DFT results

1. RhCl adsorbed on Rh(111) precovered with 3.0 Cl per nm², 1.01 nm² cell: optB88-vdW//rev-vdW-DF2 (remark: the same calculation in rev-vdW-DF2 missed its lab check on clean surfaces) formation energy with Rh(s), HCl(g) and H$_2$(g) as reference states 0.16 eV, E$_{ads}$ − E$_{ads}$(clean surface), positive if weaker 0.04 eV
2. CCHCHCC on Mo(111): rev-vdW-DF2 (remark: this method missed its lab check) ΔE$_{form}$ (ref. CH$_4$(g) and H$_2$(g)) 4.21 eV